Simulation summary

Task: estimate the HSE result for copper substituting for silicon (site 2 of 2) in pseudowollastonite-type strontium metasilicate (substitution level 1/6).
Answer: lattice parameter a 12.54 Å, length of lattice vector b 7.230 Å, lattice constant c 10.87 Å, average nearest-neighbor distance at the 4-coordinate dopant site 1.828 Å and atomic volume change ΔΩ/Ω0 1.725 %

In the lab, Tb1 Tl3 (Pm-3m) shows a = 4.679 Å (ordered Cu3Au type).
Q: What does GGA-PBEsol give for Tb1 Tl3 (space group No. 221) (remark: not the ground state)?
A: The lattice parameter a is 4.683 Å.